Mn-Pt compound MnPt7 (I4/mmm), magnesium atom occupying a manganese lattice site, 1 in 4
functional: PBEsol+DMFT
largest paramagnetic-state d-shell local moment at long times: 4.114 μB
maximum equal-time d-shell moment: 4.193 μB